Calculated properties

ZnTe (F-43m) at 6.25% As occupancy of the Te site (1.1×10²¹ As atoms per cm³) (periodic dopant array, charge state q = 0, cell fixed to the undoped r2SCAN+rVV10 lattice, no SOC) was studied in LAK on r²SCAN geometries (remark: not checked against measurements), where its valence band maximum relative to the Fermi level equals 0.232 eV and its conduction band minimum relative to the Fermi level equals 2.266 eV.

a bilayer of GaSe-type GaInSe2 (Se-In-Ga-Se from the bottom) on SnSe2 in AbC AbbA stacking (sites lettered from the bottom, anions in capitals, strained to a common lattice) was studied in optB86b-vdW (remark: not checked against measurements; sensitive to the choice of valence shells), where its interlayer spacing d (between the facing atomic planes) equals 2.999 Å.

Within r²SCAN+rVV10 on r²SCAN geometries, an added Ir atom in a-ZrO2 (net charge +3, Fermi energy at midgap, cell average over ground-state sites) (remark: not checked against measurements; a learned potential made the glass) is found to have a solution energy with bulk iridium as the reference state of 2.40 eV and a solution energy referenced to the isolated Ir atom of -5.18 eV.

An ordered monolayer of the thiol C18H38S (R-SH → RS* + ½ H2, R = octadecyl) on bare Nb(110) (3.72 molecules per nm², 2 per cell) was studied in r²SCAN+rVV10 on rev-vdW-DF2 geometries (remark: not checked against measurements), where its energy of reaction per attached molecule starting from the unfunctionalised substrate and the gas (negative if downhill) equals -4.40 eV and its work function of the unfunctionalized surface equals 4.68 eV.

rock-salt CaO with 4 Ba for Ca in 16 formula units (one quasi-random cell, stress-free, space group P1, pseudocubic axes a ≤ b ≤ c, single domain at 0 K and fixed strain) was studied in r²SCAN+rVV10 with PBEsol's Born charges and ε∞ (remark: this method missed its lab check), where its mean zero-frequency dielectric permittivity ε(0) equals 23.8, its static dielectric tensor component εaa equals 25.0, its static dielectric tensor component εbb equals 23.9 and its static dielectric constant along c equals 22.4.

Within ωB97M-V/SMD//B3LYP-D4, H3O⁺-mediated Si–C bond hydrolysis in Si(OH)3–CH3 (low-k SiCOH cluster model) in aqueous solution (2 extra explicit H2O, [etchant] = 1 M, dissociative mechanism) (remark: this method missed its lab check; the change with temperature is unreliable; probably too high, as the hydronium must stay beside the bond) is found to have a Gibbs free energy barrier at 80 °C (largest rise from the reactants or any preceding minimum) of 173.2 kJ/mol, a log₁₀(k_TST/s⁻¹) per bond (80 °C, [etchant] = 1 M) of -12.8, a Gibbs free energy barrier at 160 °C (largest rise from the reactants or any preceding minimum) of 186.4 kJ/mol and a log₁₀(k_TST/s⁻¹) per bond (160 °C, [etchant] = 1 M) of -9.5.

*Ta(NH)I4 → *Ta(HI)NI3 on ε-TaN(10-11) (N-terminated) was studied in harmonic transition-state theory on RPBE//rev-vdW-DF2 (remark: the path's real top is probably higher; probably too high; only an estimate, as no saddle converged), where its 200 °C forward rate constant, log10(k/s⁻¹) equals -0.4, its 300 °C forward rate constant, log10(k/s⁻¹) equals 2.2, its 400 °C forward rate constant, log10(k/s⁻¹) equals 4.1 and its log10 of the reverse rate constant in s⁻¹ at 300 °C equals 11.2.

Within r²SCAN+rVV10, the band of the Si-O stretch of OH bonded to Si (mixed with the motion of the slab's own bonds; 4 modes per cell) at the reacting site after the step In-O-H* + HfCl4 → In-O-HfCl3* + HCl (earlier: InMe3 binds at O-H and loses Me as CH4, then H2O replaces the grafted group's Me with OH, releasing CH4 (twice)) on OH-terminated α-cristobalite SiO2(101) with 4.9 single Si-OH groups per nm² (1.6 nm² supercell) (remark: not checked against measurements; the product may have lower forms) is found to have an IR intensity per cell with the field normal to the surface of 170 km/mol.

Within LAK on r²SCAN geometries, an O atom (bonded to 2 In and 1 Zn; 2.72 Å from the defect) at an O vacancy holding one H (charge -1; as H on metal; the missing O was bonded to 3 In and 1 Zn; nearest metals In at 2.0 Å, In at 2.0 Å, Zn at 2.3 Å, In at 2.7 Å and Zn at 3.2 Å) in amorphous InGaZnO_x (In/Ga/Zn molar ratio 4/2/3) (remark: such values missed their lab check; a learned potential made the glass; it may ionize in a larger cell; metals trap two of the electrons, and in HSE06 such forms are almost never as stable as charge +1) is found to have a ¹⁷O quadrupole coupling C_Q (eQV_zz/h) of 4.69 MHz.

CH3CH2CH2CH3* → CH3CH2CH2CH2* + H* on Ir(100) was studied in rev-vdW-DF2, where its C-H separation at the saddle point for the dissociating bond equals 1.47 Å, its modulus of the imaginary harmonic frequency of the transition structure on a rigid slab equals 853 1/cm, its Q_ads^TS (Bader, net) equals 0.06 e and its ZPE difference between transition state and initial state equals -0.10 eV.

the reaction Si3H8* → SiH3SiH2* + SiH3* on Ru/Si-terminated CsCl-type RuSi(110) precovered with 3.1 PF3 per nm² (0.97 nm² surface supercell) was studied in r²SCAN+rVV10//rev-vdW-DF2 (remark: not checked against measurements; an adsorbate has partly split; it may split as it lands), where its reaction energy with each species adsorbed separately equals -1.04 eV.

a-In-Ga-Zn-O (In:Ga:Zn = 1:4:1) containing an H_i defect (174-atom supercell, sample 5, EF at the CBM, referenced to ½H2) was studied in DD-PBE0 (remark: a learned potential made the glass; not checked against measurements), where its formation energy E_f at the most favorable site for OH with two neighboring trapped electrons at charge -1 equals -0.38 eV.

Within rev-vdW-DF2, an ordered monolayer of the thiol C4H10S (R-SH → RS* + ½ H2, R = butyl) on clean Re(0001) single-crystal surface (5.08 molecules/nm², 1 per cell) (remark: this kind of calculation missed its lab check; such tilts were far too large) is found to have a tail-group tilt (from surface normal) of 7 degrees.

An H atom (neighbours Ga at 1.66 Å (which has 3 O), Zn at 1.73 Å (3 O); nearest O at 2.83 and 2.86 Å) at an O vacancy holding two H (charge +2; as one H on metal and a hydroxyl; the missing O was bonded to 2 Ga and 1 Zn; nearest metals Zn at 1.7 Å, Ga at 1.8 Å, Ga at 3.0 Å, Ga at 3.1 Å and Ga at 3.6 Å) in gallium zinc oxide (amorphous, 1 Ga per 1 Zn) was studied in DFT-r2SCAN (remark: such values missed their lab check, which had only other elements; a learned potential made the glass; includes a lasting rearrangement of the glass), where its ²H C_Q equals 0.066 MHz and its quadrupolar asymmetry parameter ηQ equals 0.43.

Within DFT-r2SCAN, an In atom (bonded to 5 O; 3.95 Å from the defect) at an O vacancy holding one H (charge +1; as H on metal; the missing O was bonded to 3 In and 1 Ga; nearest metals In at 2.1 Å, In at 2.3 Å, In at 2.3 Å, Ga at 2.4 Å and Ga at 3.7 Å) in amorphous InGaZnO_x (In/Ga/Zn molar ratio 3/2/1) (remark: not checked against measurements; a learned potential made the glass; without the cell's charged background, about 0.2 eV higher per unit of positive charge; with the core hole its sign may differ) is found to have an In 1s XPS binding energy shift (initial-state approximation) referenced to the mean of all In sites in the defect-free film of -0.33 eV and an In 1s binding energy shift without final-state effects, relative to the same atom in the absence of the defect of -0.10 eV.

an Ir monomer on Pd(100) was studied in DFT-PBEsol (remark: the same calculation in r2SCAN+rVV10 missed its lab check on barriers), where its lowest hopping diffusion barrier equals 1.372 eV and its activation barrier for atomic exchange between the adatom and the surface layer equals 0.346 eV.